Q: What does GGA-PBEsol give for CrB-type CaSi in Cmcm (+0.8% biaxial strain in the (001) plane)?
A: The maximum first-shell bond length around calcium is 3.850 Å and the strain perpendicular to the (001) plane is -0.354 %.